DFT results

HSE06 ΔSCF on r2SCAN+rVV10 geometries predicts that an F atom (in C5HF6O2; bonded to C; F-C 1.34 Å; one of 3 alike) of reacted hexafluoroacetylacetone (enol) (split into C5HF6O2 (on Hf) and H (on O)) on bare monoclinic-phase HfO<sub>2</sub> (-111) substrate (adsorbate coverage of 0.76 per nm²) (remark: not checked against measurements; other products may be lower) has a core-level F 1s binding-energy shift (relative to F bonded to C in gaseous Hhfac, F-C 1.35 Å) of -0.92 eV.